Task: estimate the r²SCAN+SOC result for Zr10AlSn5 (space group C2/m, No. 12) (two dopants in close proximity) (remark: doubtful: it includes the strain energy of another functional's geometry).
Answer: interaction energy of the pair (negative for attraction) -0.013 eV

Task: estimate the SevenNet-l3i5 (machine-learned potential) result for the point defect O_i^{0} in HfNb2B4 (space group Immm, No. 71) (35 atoms per supercell, pure elements as reference).
Answer: defect formation energy 0.12 eV

Task: estimate the HISS result for the (11-20) surface of NiF3 (space group R-3) (4.8 Å film).
Answer: largest spin moment on one atom 0.958 μB

Task: estimate the HSEsol result for the (001) face of Na2HgF4 (space group C2/m, No. 12) (15.3 Å thin film).
Answer: ionization potential 7.84 eV

Task: estimate the PBEsol result for HgBiAs (space group P3m1, No. 156).
Answer: volume 26.3 Å³ per atom

Task: estimate the PBEsol result for Tl4ZrTe4 (space group C2/m, No. 12) (remark: without LO-TO splitting).
Answer: top optical phonon 155 cm⁻¹

Task: estimate the PBEsol result for the (101) face of Nb4Sn3 (space group I4/mmm, No. 139) (3.5 Å thin film).
Answer: surface energy 1.83 J/m²

Task: estimate the MS-PBEl result for Pb substituting for Nb in A15 Nb3Pt (space group Pm-3n) (1 in 24) (remark: doubtful: it includes the strain energy of another functional's geometry).
Answer: substitution energy 1.30 eV

Task: estimate the PBEsol result for the (11-20) face of ZrNb2CrC4 (space group R3m, No. 160) (6.3 Å thin film).
Answer: density of states within about 0.2 eV of the Fermi level 0.437 states/eV per atom and largest spin moment on one atom 0.000 μB

Q: What does r²SCAN give for the point defect Nb_W (site 2 of 2) in HfW3C4 (space group P-1, No. 2) (1 in every 12 substituted)?
A: The lattice constant a is 3.127 Å, the lattice constant b is 5.404 Å, the lattice constant c is 5.479 Å, the mean distance from the doped site to its 6 nearest neighbours is 2.235 Å and the change in volume per atom is 0.649 %.

Task: estimate the HSE06 result for the point defect Vac_As^{0} (site 1 of 2) in In2Al3As4Sb (space group I-4m2, No. 119) (30-site supercell).
Answer: calculated widest gap near the Fermi level 0.932 eV and calculated gap between filled and empty levels 0.000 eV

Task: estimate the PBEsol result for the (100) face of EuRh2Ge2 (space group I4/mmm, No. 139) (6.2 Å thin film).
Answer: work function 4.06 eV

Task: estimate the SG4 result for the (110) face of PtNi2CuAl4 (space group P4mm, No. 99) (8.2 Å thin film).
Answer: work function 4.70 eV

Q: What does MS-PBEl give for Au2SnBi (space group P-6m2) (remark: doubtful)?
A: The mean Fermi velocity is 7.994 10⁵ m/s.

Q: What does PBEsol+D3(BJ) give for Na3GaH6 (space group Fm-3m, No. 225)?
A: The mean electron mass is 0.32 electron masses.

Q: What does HISS give for the (11-20) surface of CsScMnBr6 (space group P312) (10.2 Å film)?
A: The electron affinity is 2.89 eV.